First-principles data

Q: What does HSE06 give for Cd2ZnTe2Se in Cmc21?
A: The computed minimum direct energy gap is 1.74 eV.

Task: estimate the r2SCAN result for Sc8MgC5 in C2/m.
Answer: bulk modulus B0 89 GPa

Task: estimate the HSE06 result for BaGeN2 in Pbca.
Answer: computed VBM–CBM gap 3.81 eV

Q: What does r2SCAN+rVV10 give for Li2ReBr6 in C2/m?
A: The max. atomic moment is 1.98 Bohr magnetons, the saturation magnetic polarisation Js is 0.00 T and the lowest energy among non-FM spin configurations, referenced to FM is -12 meV per magnetic atom.

Task: estimate the DD-r2SCANH with spin-orbit coupling result for Cd4TeS3 in P-43m.
Answer: computed VBM–CBM gap 1.87 eV

Q: What does r2SCAN give for the (102) surface of Ag2S in Cmcm?
A: The specific surface energy is 0.30 J m⁻².

Q: What does r2SCAN give for HfGa in Pnma?
A: The elastic shear modulus is 86 GPa and the Young's modulus E is 213 GPa.

Q: What does r2SCAN give for Ni2ZrGe in Pnma (slab: large)?
A: The *H2O adsorption energy ΔE from r2SCAN is -1.17 eV, the *NH3 adsorption energy ΔE from r2SCAN is -1.31 eV and the r²SCAN relative adsorption energy ΔΔE_ads(H2O − NH3) is 0.14 eV.

Q: What does r2SCAN+rVV10 give for ZrTaC2 in I41/amd?
A: The ρ is 10.32 g/cm³, the energy above the lowest-energy combination of other phases is 31 meV/atom, the cohesive energy (E_coh) is 8.33 eV/atom and the electronic density of states at the Fermi level N(EF) is 0.28 per eV per atom.

Q: What does r2SCAN+rVV10 give for a (221)-oriented Y3AlO surface in Pm-3m?
A: The specific surface energy is 1.41 J m⁻².

Task: estimate the r2SCAN+rVV10 result for ScTi in P-6m2.
Answer: enthalpy of formation 0.12 eV/atom

Q: What does r2SCAN give for Ti3V3C in Fd-3m?
A: The enthalpy of formation is -0.22 eV/atom.

Q: What does r2SCAN give for LiYNi2Ge2 in Pmc21?
A: The elastic shear modulus is 47 GPa and the Young's modulus E is 122 GPa.

Task: estimate the r2SCAN result for Hf3Zn3N in Fd-3m.
Answer: ρ 11.63 g/cm³, energy above the lowest-energy combination of other phases -33 meV/atom, cohesive energy (E_coh) 4.84 eV/atom and electronic density of states at the Fermi level N(EF) 0.46 per eV per atom

Task: estimate the r2SCAN result for Sc5Ge4 in Pnma.
Answer: enthalpy of formation -0.93 eV/atom

Task: estimate the r2SCAN+U result for Li4Mn3Ti5O16 in Cm.
Answer: computed VBM–CBM gap 0.59 eV

Q: What does RPBE give for orthorhombic lutetium tungstate (compare: mixture)?
A: The RPBE band gap is 4.56 eV.

Task: estimate the HSE06 result for MgGa2SiN4 in I-42m.
Answer: electron complexity factor (HSE06) 1, smallest principal electron effective mass (HSE06) 0.28 m_e, effective mass m* of electrons along the axis of largest mass from the HSE06 hybrid functional 0.35 m_e, minimum vertical separation between the two lowest conduction bands near the CBM (HSE06) 0.40 eV, assured electron Fermi-surface complexity factor Nv*K* at the HSE06 level 1 and assured electron density-of-states effective mass (HSE06) 0.30 m_e

Q: What does r2SCAN+rVV10 give for a (10-13)-oriented K6Na3AlSb4 surface in P63/mmc (remark: may be polar)?
A: The specific surface energy is 0.44 J m⁻².

In experiments on Sm2(SeO3)3 (phase not stated), the formation enthalpy is -2827 kJ/mol, or -2.093 eV/atom (298.15 K, calorimetry).
Task: estimate the r2SCAN result for Sm2(SeO3)3 in P-1.
Answer: enthalpy of formation -2.02 eV/atom

Task: estimate the r2SCAN result for a (10-1)-oriented SrCaMgSi2O7 surface in P21.
Answer: specific surface energy 1.03 J m⁻²

Task: estimate the r2SCAN result for CaPd2As in Pnma.
Answer: bulk modulus B0 102 GPa

Task: estimate the r2SCAN result for ZnInGaS4 in I-4.
Answer: cell volume per atom 22.8 Å^3/atom

Task: estimate the r2SCAN+rVV10 result for K4HfS4 in P42/nmc.
Answer: ρ 2.80 g/cm³, energy above the lowest-energy combination of other phases 11 meV/atom and cohesive energy (E_coh) 4.12 eV/atom

In experiments on SiO2 (amorphous), the mean surface energy is 0.27 J/m² (surface enthalpy).
Task: estimate the r2SCAN+rVV10 result for the (100) surface of SiO2 in C2/m (remark: may be polar).
Answer: specific surface energy 1.33 J m⁻²

Task: estimate the r2SCAN result for a (211)-oriented Sc4Bi3 surface in I-43d.
Answer: specific surface energy 0.87 J m⁻²

Q: What does r2SCAN give for KAgZrS3 in P21/m?
A: The cell volume per atom is 23.8 Å^3/atom.

Q: What does r2SCAN give for Cs2Mn2C12O12·2H2O in P21/c?
A: The cell volume per atom is 11.9 Å^3/atom.

Q: What does r2SCAN give for HfNb2C3 in Immm?
A: The ρ is 9.54 g/cm³, the energy above the lowest-energy combination of other phases is 6 meV/atom, the cohesive energy (E_coh) is 7.81 eV/atom and the electronic density of states at the Fermi level N(EF) is 0.29 per eV per atom.

Q: What does r2SCAN give for Mg2TiSn(SO4)6 in R3?
A: The ε∞ (r2SCAN) is 2.74.

Task: estimate the r2SCAN result for the (111) surface of CoPd3Si8 in Pm-3m (no spin).
Answer: E_vac − EF 4.86 eV

Q: What does PBEsol give for Sr2ZnUO6 in P21/c?
A: The cell volume per atom is 13.7 Å^3/atom.